Calculated properties

Within MACE-MPA-0 (machine-learned potential), neutral Va_Si in Y2AlSi2 in C2/m (35-atom host supercell, chemical potentials taken from the elemental phases) is found to have a formation energy of 1.78 eV.